hexagonal germanium carbide in P$\bar{6}$m2, no. 187, Sn substitutional on Ge (Sn$_{\mathrm{Ge}}$) (3-fold site), 1 in every 16 substituted by hybrid DFT (HSE06) => calculated largest spacing between adjacent energy levels near the Fermi level 1.193 eV, calculated HOMO-LUMO gap 1.193 eV
monoclinic In$_{4}$GaPAs$_{4}$ in Cm, no. 8 by DFT-PBEsol => calculated band gap 0.00 eV
monoclinic strontium mononitride in C2/m, no. 12, (001) surface, thickness t = 19.9 Å by BEEF-vdW => D(E) averaged from about 0.2 eV below to about 0.2 eV above E$_{F}$ 0.630 states/eV per atom
orthorhombic Sn$_{3}$Si$_{6}$C in Imm2, no. 44, (100) surface, thickness t = 7.8 Å by DFT-PBEsol => surface formation energy 0.76 J m⁻²